First-principles data

ordered MoSe₀.₅Te₁.₅ (P2/m), 2D slab, 1 layer by r2SCAN+rVV10 → mean nearest-neighbour distance 2.625 angstrom, thickness between the outermost atoms 3.668 angstrom, lattice parameter a 3.478 angstrom, b-axis lattice constant 6.020 angstrom
HfIr₈(110) surface (I4/mmm), 11.6 Å film by r2SCAN → mean nearest-neighbour distance 2.675 angstrom, separation of the film's two opposite outermost atomic planes 9.609 angstrom, shortest nearest-neighbor distance 2.633 angstrom
Ca₂LaIr(100) surface (Pnma), 3.8 Å film by PBEsol → mean nearest-neighbour distance 2.702 angstrom, separation of the film's two opposite outermost atomic planes 3.314 angstrom, shortest nearest-neighbor distance 2.467 angstrom
Au3Sb2 (P-3m1), (10-11) surface, 9.5 Å film by PBEsol → mean nearest-neighbour distance 2.716 angstrom, separation of the film's two opposite outermost atomic planes 7.258 angstrom, shortest nearest-neighbor distance 2.684 angstrom
MoCoSi(110) surface (F4̄3m), 3.9 Å film by PBEsol → mean nearest-neighbour distance 2.248 angstrom, separation of the film's two opposite outermost atomic planes 2.016 angstrom, shortest nearest-neighbor distance 2.209 angstrom
LiO₂Cl (P4₂/ncm), 2D slab, 2 layers by HSE06+D3 → mean nearest-neighbour distance 1.654 angstrom, thickness between the outermost atoms 9.077 angstrom, mean interlayer distance 5.279 angstrom
ordered Mg₀.₅Cd₀.₅Te(010) surface (C2/m), 4.2 Å film by r2SCAN → mean nearest-neighbour distance 2.736 angstrom, separation of the film's two opposite outermost atomic planes 2.748 angstrom, shortest nearest-neighbor distance 2.723 angstrom
Ba₂Pt₂Al(101̄0) surface (R3̄m), 3.8 Å film by PBEsol → mean nearest-neighbour distance 2.672 angstrom, shortest nearest-neighbor distance 2.432 angstrom
Ta₇Ni₆(101̄1) surface (R3̄m), 4.2 Å film by r2SCAN → mean nearest-neighbour distance 2.475 angstrom, separation of the film's two opposite outermost atomic planes 3.363 angstrom, shortest nearest-neighbor distance 2.358 angstrom
Ni₂Se₃(0001) surface (R3̄c), 10.4 Å film by PBEsol → mean nearest-neighbour distance 2.375 angstrom, separation of the film's two opposite outermost atomic planes 7.640 angstrom, shortest nearest-neighbor distance 2.360 angstrom
Bi2SbTe (R-3m), (10-10) surface, 6.6 Å film by PBEsol → mean nearest-neighbour distance 2.997 angstrom, separation of the film's two opposite outermost atomic planes 5.902 angstrom, shortest nearest-neighbor distance 2.881 angstrom
ScAuZnAl, film with its surfaces parallel to the (110) planes, about 9 Å thick, with Li for the outermost Zn by PBEsol → mean nearest-neighbour distance 2.687 angstrom, thickness between the outermost atoms 9.194 angstrom, first-neighbor distance from a substitutional site to the film's host atoms 2.739 angstrom
Cs2RbAsF6 (Fm-3m), (110) surface, 10.0 Å film by HSE06 → mean nearest-neighbour distance 2.315 angstrom, separation of the film's two opposite outermost atomic planes 9.700 angstrom, shortest nearest-neighbor distance 1.814 angstrom
LaRhP (P63/mmc), (11-20) surface, 6.1 Å film by r2SCAN → mean nearest-neighbour distance 2.545 angstrom, separation of the film's two opposite outermost atomic planes 4.137 angstrom, shortest nearest-neighbor distance 2.220 angstrom
MgNi2Si2 (I4/mmm), (100) surface, 5.7 Å film by r2SCAN → mean nearest-neighbour distance 2.327 angstrom, separation of the film's two opposite outermost atomic planes 4.124 angstrom, shortest nearest-neighbor distance 2.184 angstrom
NbCrSi(101̄0) surface (P6̄2m), 5.7 Å film by PBEsol → mean nearest-neighbour distance 2.462 angstrom, separation of the film's two opposite outermost atomic planes 4.247 angstrom, shortest nearest-neighbor distance 2.335 angstrom
ZnSb₂(001) surface (P2₁/c), 8.6 Å film by HSE06 → mean nearest-neighbour distance 2.625 angstrom, separation of the film's two opposite outermost atomic planes 7.545 angstrom, shortest nearest-neighbor distance 2.571 angstrom
LaCo₂As₂(101) surface (I4/mmm), 3.7 Å film by PBEsol → mean nearest-neighbour distance 2.376 angstrom, separation of the film's two opposite outermost atomic planes 2.855 angstrom, shortest nearest-neighbor distance 2.278 angstrom
NbNiSi(001) surface (Pnma), 3.5 Å film by r2SCAN → mean nearest-neighbour distance 2.351 angstrom, separation of the film's two opposite outermost atomic planes 2.182 angstrom, shortest nearest-neighbor distance 2.213 angstrom
Ta3Mo (Imma), (110) surface, 7.9 Å film by r2SCAN → mean nearest-neighbour distance 2.659 angstrom, separation of the film's two opposite outermost atomic planes 6.448 angstrom, shortest nearest-neighbor distance 2.545 angstrom
Cu2GeTe3, (010) film, about 13 Å thick, with Se for the outermost Te by PBEsol → mean nearest-neighbour distance 2.438 angstrom, thickness between the outermost atoms 10.09 angstrom, first-neighbor distance from a substitutional site to the film's host atoms 2.337 angstrom
La₂AgCu, film with its surfaces parallel to the (110) planes, about 8 Å thick, with Au for the outermost Ag by PBEsol → mean nearest-neighbour distance 3.052 angstrom, thickness between the outermost atoms 5.274 angstrom, first-neighbor distance from a substitutional site to the film's host atoms 3.031 angstrom
Sc₆PtTe₂(101̄0) surface (P6̄2m), 6.7 Å film by r2SCAN → mean nearest-neighbour distance 2.803 angstrom, separation of the film's two opposite outermost atomic planes 4.737 angstrom, shortest nearest-neighbor distance 2.622 angstrom
VWTaC₃(112̄0) surface (P3m1), 7.6 Å film by r2SCAN → mean nearest-neighbour distance 2.026 angstrom, separation of the film's two opposite outermost atomic planes 6.338 angstrom, shortest nearest-neighbor distance 1.862 angstrom